* a single W adatom on α-cristobalite SiO2(101) with 4.9 NH2 per nm², unreacted with the surface: rev-vdW-DF2 (remark: the same calculation in r2SCAN+rVV10 missed its lab check; may include a change of the surface itself; rests on an intact structure that is metastable against reacting with the surface; the surface is metastable, as it has a lower form) binding energy relative to the free atom (positive = bound) 1.23 eV